First-principles data

Ti$_2$ReIr$_2$CoAl$_2$ (space group #115) by GGA-PBEsol => θ$_D$ from the mean sound velocity 440.8 K
Mg$_4$La$_2$PtCd (space group #38) by HSE06 => θ$_D$ from the mean sound velocity 232.0 K
Rh$_4$CuNiAl$_6$ (space group #12) by r²SCAN => θ$_D$ from the mean sound velocity 439.6 K
MgIrRuCoC (space group #47) by LDA => θ$_D$ from the mean sound velocity 529.3 K
zirconium monoboride (space group #62) by HSE06 => θ$_D$ from the mean sound velocity 695.8 K
Li$_2$CdSnS$_4$ (space group #121) by PBEsol+D3(BJ) => θ$_D$ from the mean sound velocity 245.4 K
LuSb2O4Cl (space group P4/mmm, #123) by GGA-PBEsol => θ$_D$ from the mean sound velocity 351.6 K
Al$_7$P$_2$As$_3$Sb$_2$ (space group #8) by PET-OMat-S (machine-learned potential) => θ$_D$ from the mean sound velocity 373.9 K